Computed values

CuZn2GaTe4 (space group I-42m) / DD-RSH-CAM with spin-orbit coupling / computed band gap 1.82 eV
Bi3Ge5BTeO18 (space group P1) / r2SCANh / computed band gap 4.24 eV
AcSb (space group Fm-3m) / r2SCAN+rVV10 / computed band gap 0.00 eV
Y2Te3 (space group R-3m) / HSE06+D3 / computed band gap 1.18 eV
Sr3GaSb3 (space group P21/c) / DFT-HSE06 / computed band gap 0.79 eV
Cu15TaNb4S20 (space group R3m) / DFT-HSE06 / computed band gap 2.67 eV
BiV2Te3I (space group P3m1) / r2SCAN+D4 / computed band gap 1.05 eV
Cs3P7 (space group Cm) / DFT-HSE06 / computed band gap 2.91 eV
CdSe2 (space group P-421m) / G0W0 with spin-orbit coupling / computed band gap 1.92 eV
TaGa2Al (space group I-4m2) / DFT-r2SCAN / computed band gap 0.00 eV
Mg9MnO10 (space group Cmmm) / r2SCAN+U / computed band gap 3.14 eV
LiGe10MoTe8Se4 (space group P3m1) / DFT-HSE06 / computed band gap 0.66 eV
Mg3ZnIn8S16 (space group P2/m) / DFT-HSE06 / computed band gap 1.93 eV
HfNi14Al (space group P4/mmm) / DFT-r2SCAN / computed band gap 0.00 eV
KNa2As (space group Pmmn) / HSEsol / computed band gap 0.63 eV
SnS2 (space group R-3m) / r2SCAN+rVV10 / computed band gap 1.37 eV; vs experiment: SnS2 (P-3m1): band gap 2.2 eV (298 K, direct)